Calculated properties

At the HSE06 level, In$_{5}$AlN$_{6}$ (P3m1, no. 156) shows a computed energy gap of 1.04 eV.